First-principles data

r2SCAN+rVV10 predicts that tetragonal (P42/nmc) ZrO2 doped with 6.25 at.% Ge (cation basis) (clamped to the polar phase's (001) plane at -2% biaxial strain, in its own lowest orientation, one quasi-random Zr30Ge2O64 cell) has an effective CN of Ge of 4.0, an average bond length of Ge of 1.794 angstrom, an effective CN of Zr of 6.7, an average bond length of Zr of 2.138 angstrom, an effective CN of O of 3.1 and an average bond length of O of 2.098 angstrom. r2SCAN+rVV10 gives tetragonal (P42/nmc) Hf0.5Zr0.5O2 doped with 6.25 at.% Ge (cation basis) (clamped to the polar phase's (001) plane at 0% biaxial strain, in its own lowest orientation, one quasi-random Hf15Zr15Ge2O64 cell) (remark: the tetragonal cell is distorted, and is tetragonal only on average) an effective CN of Ge of 4.0, an average bond length of Ge of 1.783 angstrom, an effective CN of Hf of 6.1, an average bond length of Hf of 2.110 angstrom, an effective CN of Zr of 6.5 and an average bond length of Zr of 2.142 angstrom.